| Crystal | Space group | Case | Functional | Result |
|---|---|---|---|---|
| Sc5Sb4S | I4/m, #87 | - | r²SCAN | cell volume per atom 23.9 Å^3/atom |
| Al2La3 | Imm2, #44 | spin-orbit: if heavy | anisotropic Eliashberg theory in r2SCAN | superconducting transition temperature from anisotropic Eliashberg theory in r2SCAN, including any correction for spin-orbit coupling 1.2 K |
| Ti8ON7 | Fm-3m | - | r2SCAN, from the Fermi surface | direction-averaged plasma frequency 4.52 eV |
| YO | R-3m, #166 | - | r²SCAN | λep⟨(ħω)²⟩ in r²SCAN, including any correction for spin–orbit coupling 92 meV²; ω_log (r2SCAN, with any SOC correction) 16.2 meV; thermodynamic critical field Hc at 0 K 0 mT |